Simulation summary

crystal  symmetry  system  functional  remark  result
α-alumina  R-3c  C dopant on an O site, net charge -2 e  r2SCAN  such values missed their lab check, which had only other elements  initial-state chemical shift of the aluminum 2p binding energy for one atom 0.4 Å from the centre of the defect, referenced to the perfect lattice -1.29 eV; initial-state chemical shift of the aluminum 2p binding energy for one atom 2.3 Å from the centre of the defect, referenced to the perfect lattice -1.49 eV; initial-state chemical shift of the aluminum 2p binding energy for one atom 2.5 Å from the centre of the defect, referenced to the perfect lattice -1.68 eV; initial-state chemical shift of the aluminum 2p binding energy for one atom 2.6 Å from the centre of the defect, referenced to the perfect lattice -1.50 eV; initial-state chemical shift of the aluminum 2p binding energy for one atom 3.5 Å from the centre of the defect, referenced to the perfect lattice -1.22 eV; initial-state chemical shift of the aluminum 2p binding energy for one atom 3.9 Å from the centre of the defect, referenced to the perfect lattice -1.38 eV
2H-aluminum nitride  -  missing N atom, net charge -1 e  r2SCAN  such values missed their lab check, which had only other elements; the ground state's spin is unsure  initial-state Al 2p core-level binding energy shift relative to the pristine crystal, averaged over 2 atoms at 1.8 Å from the defect center (lower value of 2 inequivalent site types at that distance) -0.53 eV; initial-state ΔE_B(Al 2p) w.r.t. perfect crystal (one atom at r = 1.8 Å from defect center, higher-valued of 2 site types at this r) -0.42 eV; initial-state chemical shift of the aluminum 2p binding energy for one atom 1.9 Å from the centre of the defect, referenced to the perfect lattice -0.68 eV; initial-state chemical shift of the aluminum 2p binding energy for one atom 3.0 Å from the centre of the defect, referenced to the perfect lattice -0.47 eV; initial-state chemical shift of the aluminum 2p binding energy for one atom 4.8 Å from the centre of the defect, referenced to the perfect lattice -0.59 eV